{"formula": "(OH + H)/Si(100)-(2×1) at one pair per dimer with all OH along the same edge of the row", "case": "reaction O-H* + Zr(NMe2)4 → O-Zr(NMe2)3* + HNMe2 (first ligand exchange), slab area 1.18 nm² per cell", "xc": "r²SCAN+rVV10", "zero-point vibrational energy (ZPVE) correction to the adsorption energy prior to reaction [eV]": 0.00}